With r2SCAN, we obtain for CoNi2B (space group Pnma) a modulus of rigidity (G) of 88 GPa and a Young's modulus of 236 GPa.

Calculations on Ca$_2$Rh$_{12}$Sb$_7$ (space group P-6, no. 174) with r2SCAN yield a modulus of rigidity (G) of 38 GPa and a Young's modulus of 104 GPa.

Calculations on AuSnSb (space group P2$_1$3, no. 198) (ISPIN = 1) with r2SCAN+rVV10 yield a modulus of rigidity (G) of 28 GPa and a Young's modulus of 75.6 GPa.

With r2SCAN, we obtain for HoCu11Si (space group C2/m) a modulus of rigidity (G) of 52 GPa and a Young's modulus of 139 GPa.